Computed values

PBEsol predicts that TiTaC2 (space group P4/mmm) (+1% uniaxial strain along [100]) has a density of states within about 0.2 eV of the Fermi level of 0.297 states/eV per atom, a mean Fermi velocity of 6.845 10⁵ m/s, an energy relative to the unstrained cell of 1.681 meV/atom and a uniaxial stress, positive in tension of 5.003 GPa.

PBE gives Fe$_2$Y (space group P6$_3$/mmc, hexagonal) (nonmagnetic calculation) a volume of 15 Å³ per atom.

PBEsol gives zincblende ZnO (biaxially strained by -4.5% in the (110) plane) a lowest optical phonon at the zone centre (negative if imaginary) of 398.0 cm⁻¹.

PET-OMat-S (machine-learned potential) predicts that MnN (space group I-4m2, tetragonal) has a volume of 10 Å³ per atom.